DFT results

At the r²SCAN level, BiKBaTe3 [P21/m] shows a hole effective mass (harmonic mean over directions) of 1.108 m0.